DFT results

The O–Si complex (O_i–Si_N) in β-silicon nitride (charge 0, spin 1/2, on the N site with 3 Si at a mean 1.74 Å, about C1 symmetry, nucleus: Si with 1 N at 2.07 Å and 1 Si at 2.27 Å, part of the defect and with the most spin) was studied in PBEsol on HSE06 geometries (remark: this charge is never the stable one; the isotropic part lacks core polarization), where its ²⁹Si Fermi contact term equals -6.43 MHz and its anisotropic ²⁹Si hyperfine constant b (A∥ = a + 2b) equals -79.1 MHz.
Within PBEsol on HSE06 geometries, interstitial B (B_i) in 4H-silicon carbide (4H polytype, charge +2, spin 1/2, about C3v symmetry, nucleus: Si with 4 C at 1.87 to 2.02 Å, 3.67 Å from the atom with the most spin, mean of 3 alike) (remark: the isotropic part lacks core polarization) is found to have a ²⁹Si Fermi contact term of -24.1 MHz and an anisotropic ²⁹Si hyperfine constant b (A∥ = a + 2b) of -2.37 MHz.
Within DFT-HSE06, the vacancy–Al complex (Va_N–Al_Si) in sinoite (disilicon dinitride oxide) (charge -1, spin 1/2, about C1 symmetry, nucleus: Si with 1 O at 1.65 Å and 2 N at 1.74 to 1.76 Å, with the most spin) (remark: the isotropic part lacks core polarization) is found to have a ²⁹Si Fermi contact term of -712 MHz and an anisotropic ²⁹Si hyperfine constant b (A∥ = a + 2b) of -37.2 MHz.
Within PBEsol on HSE06 geometries, interstitial C (C_i) in diamond cubic silicon (charge +1, spin 1/2, about C2v symmetry, nucleus: Si with 4 Si at 2.35 to 2.36 Å, 7.02 Å from the atom with the most spin, mean of 4 alike) (remark: another electronic state than HSE06's; the isotropic part lacks core polarization) is found to have a ²⁹Si Fermi contact term of -1.73 MHz and an anisotropic ²⁹Si hyperfine constant b (A∥ = a + 2b) of -1.19 MHz.
Within DD-PBE0 on HSE06 geometries, a vacancy of Hf in HfSiO4 (I41/amd) (charge -3, spin 1/2, about Cs symmetry, nucleus: Si with 4 O at 1.60 to 1.69 Å, 1.69 Å from the atom with the most spin) (remark: this charge is never the stable one; the isotropic part lacks core polarization) is found to have a ²⁹Si Fermi contact term of 33.1 MHz and an anisotropic ²⁹Si hyperfine constant b (A∥ = a + 2b) of -0.98 MHz.
A vacant O site (Va_O) in quartz (silica) (#154) (charge +1, spin 1/2, about C1 symmetry, nucleus: Si with 4 O at 1.58 to 1.82 Å, part of the defect, 4.45 Å from the atom with the most spin) was studied in DD-PBE0 on HSE06 geometries (remark: this charge is never the stable one; the isotropic part lacks core polarization), where its ²⁹Si Fermi contact term equals 0.20 MHz and its anisotropic ²⁹Si hyperfine constant b (A∥ = a + 2b) equals -0.27 MHz.